Calculated properties

strontium calcium tin oxide Sr2CaSnO (P4/mmm); B1WC; mean atomic volume: 25 Å³/atom